1. melt-quenched amorphous InGaZnO4 (quench rate 270 K/ps), Zn atom (bonded to 3 O and 1 H; to 4 O without the defect; 1.83 Å from the defect) at an O vacancy holding two H (charge 0; as two H on metals; the missing O was bonded to 1 In, 1 Ga and 2 Zn; nearest metals Ga at 1.9 Å, Zn at 2.1 Å, Zn at 3.1 Å, In at 3.3 Å and In at 3.4 Å): r²SCAN (remark: not checked against measurements; a learned potential made the glass; includes a lasting rearrangement of the glass; with the core hole its sign may differ) initial-state Zn 1s binding-energy shift (relative to its element's mean in the defect-free film) 0.62 eV, initial-state Zn 1s binding-energy shift (relative to the same atom without the defect) 0.29 eV